{"formula": "CuAu-I ordered InGaAs2", "sg": "No. 115", "case": "Pt_i migration, an ordered alloy, path: the lowest for long-range travel, charge 0", "xc": "r²SCAN", "remark": "a rival form or path lies close; it may have changed its form; not checked against measurements", "migration barrier at -2% biaxial strain in the (001) plane [eV]": 0.592, "migration barrier at +2% biaxial strain in the (001) plane [eV]": 0.762, "migration barrier at -1% strain under uniaxial stress along [100] of the tetragonal cell in the most favourable orientation [eV]": 0.650}